Simulation summary

U<sub>2</sub>NaSe<sub>6</sub> in Immm by r2SCAN+rVV10 => U spin moment magnitude (with SOC) 1.82 μB
IrNi<sub>3</sub>Sb<sub>8</sub> in P2/m by DFT (r2SCAN) => C<sub>11</sub> 139 GPa, C<sub>12</sub> 100 GPa, C<sub>13</sub> 61.8 GPa, C<sub>22</sub> 148 GPa, C<sub>23</sub> 45.9 GPa, C<sub>33</sub> 221 GPa
YPbNaCl<sub>6</sub> in P-31c by r2SCAN+rVV10 => in-plane (ab) electron effective mass 1.7 m_0, electron effective mass along c 0.95 m_0
AuNiHf in I4mm by DFT (r2SCAN) => shortest Hf–Ni bond length 2.70 Å, shortest Hf–Au bond length 2.75 Å
Cs3Hg2SnBr9 in P-3m1 by r2SCAN+rVV10 => reflectance (λ = 450 nm) 15 %, reflectance (λ = 550 nm) 9 %, reflectance (λ = 633 nm) 7 %, reflectance (λ = 650 nm) 7 %
CuCo<sub>2</sub>La<sub>4</sub> in Cmcm by DFT (r2SCAN) => V<sub>zz</sub> at the Co nucleus 3.98 ×10²¹ V/m², EFG asymmetry (Co) 0.28, magnitude of the Co quadrupole coupling constant 40.4 MHz, highest Co NQR frequency 8.60 MHz, V<sub>zz</sub> at the Cu nucleus -1.39 ×10²¹ V/m², EFG asymmetry (Cu) 0.60
AlTi<sub>4</sub>C<sub>2</sub>P in P-6m2 by DFT (r2SCAN) => CIELAB lightness L* 74, CIELAB a* 2, CIELAB b* -1, C*<sub>ab</sub> 2
InNi<sub>2</sub>Dy<sub>4</sub>Ge<sub>4</sub> in C2/m by DFT (r2SCAN) => C<sub>11</sub> 177 GPa, C<sub>12</sub> 71.6 GPa, C<sub>13</sub> 38.9 GPa, C<sub>22</sub> 177 GPa, C<sub>23</sub> 60.9 GPa, C<sub>33</sub> 183 GPa
SnSbAsSe in R3m, recoil-free γ-ray resonance absorption by tin-119 by r2SCAN+rVV10 => isomeric shift of Sn referred to CaSnO<sub>3</sub> or SnO<sub>2</sub> 3.03 mm/s, Sn quadrupole splitting 1.29 mm/s, V<sub>zz</sub> at the Sn nucleus -15.5 ×10²¹ V/m², EFG asymmetry (Sn) 0.00
InHfH in P-6m2 by DFT (r2SCAN) => Fermi-level DOS including spin-orbit effects 0.27 per eV per atom
LaZnAsN in P63mc by DFT (r2SCAN) => dip position in the reflection spectrum 490 nm, reflectance R(λ<sub>dip</sub>) 10 %
CuDyCaSe<sub>3</sub> in Cmcm by r2SCAN shifted to the HSE06 gap => refractive index n<sub>a</sub> at 589 nm 2.89, refractive index n along [010] at λ = 589 nm 2.82, n<sub>c</sub>(589 nm) 2.86
K2PaF6 in P42/mnm by hybrid DFT (HSE06) => computed band gap 3.2 eV
Au<sub>5</sub>Sr<sub>3</sub> in Cmcm by DFT (r2SCAN) => strontium 4d density of states at the Fermi energy per eV per strontium atom 0.38, gold 5d density of states at the Fermi energy per eV per gold atom 0.044
Mn2FeAl in P4mm by DFT (r2SCAN) => magnetization 0.68 T, spin polarisation at the Fermi level 35 %
Ce2 Co1 Ni2 in No. 12 by DFT (r2SCAN) => atomic volume 17 A^3/atom